Simulation summary

Sb2SSeTe, isolated sheet
functional: GGA-PBEsol
E_vac − E_CBM: 4.66 eV

orthorhombic Bi2SnO5 [Cmc2_1]
functional: r²SCAN
V/N: 15.9 Å³ per atom

monoclinic ZrVO4F [C2/m]
functional: HSE
a: 8.995 Å
b lattice parameter: 6.763 Å
c lattice constant: 6.491 Å

monoclinic CuAsF5 [C2/c], isolated sheet, layer number N = 1
functional: r2SCAN+D3(BJ)
remark: not the ground state
enthalpy of formation: -1.95 eV per atom

CuSO3 [C2/m], neutral O vacancy (3-fold site), 30-atom cell
functional: r2SCAN+D3(BJ)
theoretical largest gap near EF: 2.231 eV
theoretical gap between the highest occupied and lowest unoccupied levels: 0.113 eV

hexagonal CaPtP (11-20) [P6_3/mmc], 6.0 Å thick
functional: GGA-PBEsol
γ_surf: 1.38 J m-2

Mo3Ru5 [P-6m2], (11-20) surface, 6.8 Å film
functional: BEEF-vdW
remark: doubtful: it includes the strain energy of another functional's geometry
γ_surf: 2.85 J m-2

TaNb2W8 [C2/m], (001) surface, 13.7 Å film
functional: r²SCAN
E_vac − EF: 3.85 eV

trigonal Sc2C [P-3m1], Pt_Sc, substitution level 1/18
functional: PET-OMat-S (machine-learned potential)
substitution energy: 0.30 eV

tetragonal TiTa4C4 [I4/m]
functional: PET-OMat-S (machine-learned potential)
GH: 146.9 GPa
Hill-averaged Young's modulus: 368.2 GPa
elastic tensor component C11: 447.3 GPa
elastic tensor component C12: 146.6 GPa
elastic tensor component C13: 119.3 GPa
elastic tensor component C33: 582.7 GPa

KCNS, (010)-oriented film, approximately 13 Å thick
functional: HSE06@PBE
theoretical smallest direct gap: 5.377 eV

triclinic ordered NbPtS2Te0.5Se1.5 [P1]
functional: DFT-LDA
density of states N(E) averaged over approximately EF ± 0.4 eV: 0.488 states/eV per atom

trigonal CuAl5 [P-3m1], neutral O_i, 24-atom simulation cell
functional: GGA-PBEsol
density of states N(E) averaged over approximately EF ± 0.4 eV: 0.342 states/eV per atom

orthorhombic ordered In0.4Ga0.6As0.4Sb0.6 [Imm2]
functional: r²SCAN
enthalpy of formation: -0.27 eV per atom

rhombohedral InAl2BAs4 (11-20) [R3m], 3.9 Å thick
functional: PET-OMAD-S (machine-learned potential)
γ_surf: 0.44 J m-2

hexagonal SnTe (10-10) [P6_3/mmc], 11.2 Å thick
functional: r²SCAN
remark: doubtful: this method may have relaxed the cell to another structure than the given one
density of states N(E) averaged over approximately EF ± 0.2 eV: 0.185 states/eV per atom